Computed values

HSE06-D3(BJ)//r2SCAN+rVV10 with a ωB97M-V cluster correction predicts that the etch step (*N)2(*NH)Hf(NH2) + HF(g) + H2O(g) → (*N)2(*NH)HfF + H2O(g) + NH3(g) (HF replacing NH2, with H2O as the proton's relay; Hf in place of the reacting Si atom; the site also has a dative bond to *NH) on β-Si3N4(0001) with 6.0 × 10¹⁴ NH2/cm² and 6.0 × 10¹⁴ NH/cm² (computational cell spanning 1.50 nm² in the surface plane) (remark: r2SCAN+rVV10 missed its lab check on barriers; a barrierless path may exist; a higher saddle may lie on the way; the saddle covers only a later part of the step; the saddle covers only part of the step; the saddle may be that of another motion) has an activation energy of the reverse reaction starting from the adsorbed products of 0.19 eV.

r2SCAN+rVV10 gives an O DB back-bonded to one Si near SiO2/Si(001), structure model 3 (5.3 Å into the amorphous SiO2 from interface 1, total charge 0, reaction: O-H + H′2 → O-H′ + HH′) (remark: one path at one site in one model; the products have a lower arrangement; the same calculation in HSE06 missed its lab check) an activation energy of the reverse reaction of 2.80 eV and a ΔE_rxn of -0.06 eV.

HSE06-D3(BJ)//r2SCAN+rVV10 gives the reaction O-H* + ZrCp(NMe2)3 → O-Zr(NMe2)3* + CpH (first ligand exchange) on α-cristobalite SiO2(101) with 4.9 single silanols per nm² (1.63 nm² cell) (remark: r2SCAN+rVV10 missed its lab check on barriers; a barrierless path may exist; a higher saddle may lie on the way; other bonds change too) a reverse barrier height measured from the adsorbed product state of 1.36 eV.

RPBE//r2SCAN+rVV10 gives the reaction Ge2H5* + H* → GeH2* + GeH4(g) (elimination from an adsorbed fragment; the group's GeH3 leaves with the other site's H, and its Ge atom bonds to that site) at the two atoms of one dimer (Si-Ge2H5 and Si-H) on otherwise H-terminated Si(001)-(2×1) (calculated in a cell of 2.36 square nanometers) (remark: not checked against measurements; a higher saddle may lie on the way; other bonds change too; the saddle covers only part of the step) a reverse barrier height measured from the adsorbed product state of 1.00 eV.

r2SCAN+rVV10 predicts that the reaction AsH3(g) → AsH2* + H* (dissociative adsorption) at two atoms of one trimer (bare As and bare As) on clean InAs(111)B-(2×2) surface (cell cross-section 1.92 nm² parallel to the surface) (remark: this method missed its lab check on barriers; other bonds change too) has a reverse reaction barrier of 0.54 eV.

HSE06-D3(BJ)//r2SCAN+rVV10 gives the etch step (*NH)(*O)Si(OH)2 + H2O(g) + H2O(g) → (*NH)Si(OH)3 + *OH + H2O(g) (H2O breaking the Si-O back bond, with a second H2O as the proton's relay; once the site has reacted with 1 H2O) on amorphous Si2N2O with 1.7 NH2, 3.4 OH and 3.4 NH per nm² (at the Si that starts bonded to O at 1.62, O at 1.63, O at 1.66 and N at 1.71 Å, whose 1.66 Å bond breaks, 1.18 nm² cell) (remark: r2SCAN+rVV10 missed its lab check on barriers; a higher saddle may lie on the way; its edge-sharing tetrahedra may be unusually reactive; one patch of a glass that a learned potential made; one site of one small amorphous model; the saddle covers only a later part of the step; the saddle covers only part of the step; the surface is metastable, as it has a lower form) an activation energy of the reverse reaction starting from the adsorbed products of 1.14 eV.

r2SCAN gives an oxygen vacancy (V_O) in the vicinity of the β-Ga2O3(-201)/amorphous SiO2 interface (5.1 Å into the amorphous SiO2 from interface 1, total charge +1, reaction: Si-H-Si → Si-Si + H on a nearby anion) (remark: one path at one site in one model; the products have a lower arrangement; not checked against measurements) an activation energy of the reverse reaction of 1.62 eV and a ΔE_rxn of 0.82 eV.

rev-vdW-DF2//r2SCAN+rVV10 gives the reaction SiH3* + H* → SiH2* + H2(g) (elimination from an adsorbed fragment; the group's H leaves with the other site's H) at neighbouring atoms of two dimers in one row (Ge-SiH3 and Ge-H) on otherwise H-covered Ge(001)-2×1 (2.56 nm² cell) (remark: not checked against measurements) a reverse reaction barrier relative to the adsorbed product state of 1.44 eV.

r2SCAN+rVV10 predicts that the etch step *TiCl2 + HCl(g) → *TiCl2-Cl + H (on 1 O), where Cl is shared with Ti (HCl splitting its H-Cl bond) on chlorine-terminated rutile TiO2 (110) facet with 2.6 bridging and 2.6 singly coordinated Cl per nm² (initial bond lengths of one Ti at the site: Ti–O 1.83, 1.84, 1.96, 2.01 Å and Ti–Cl 2.47, 2.50 Å, 1.15 nm² cell) (remark: not checked against measurements; a higher saddle may lie on the way; includes the strain of a crowded layer; other bonds change too; sensitive to the slab's thickness; the product isn't quite the equation's; the saddle covers only a later part of the step; the saddle covers only part of the step) has an E_a,rev of 0.89 eV.

HSE06 predicts that a vacant N site close to the coherent, pseudomorphic Al0.25Ga0.75N/GaN(0001) interface (6.2 Å into the GaN from interface 2, the N face, (000-1), of GaN against Al0.25Ga0.75N, total charge +2, reaction: H in the N vacancy → the vacancy + H on a nearby anion) (remark: one path at one site in one model; the products have a lower arrangement; not checked against measurements) has an activation energy of the reverse reaction of 0.91 eV and a ΔE_rxn of 1.48 eV.

HISS gives O vacancy in the vicinity of the a-HfO2/a-La2O3 interface (1.3 Å into the amorphous HfO2 from interface 1, total charge +1, reaction: H in the O vacancy → the vacancy + H on a nearby anion) (remark: one path at one site in one model; the products have a lower arrangement; not checked against measurements) an activation energy of the reverse reaction of 0.73 eV and a ΔE_rxn of 2.04 eV.

r2SCAN+rVV10 gives the reaction RuCp2 → Ru(C5H5)* + C5H5* (dissociative adsorption) on bare Pt(111) (1.07 nm² cell) (remark: this method missed its lab check on barriers; a higher saddle may lie on the way; its electronic state is in doubt; the saddle covers only a later part of the step; the saddle covers only part of the step) a reverse reaction barrier of 0.96 eV.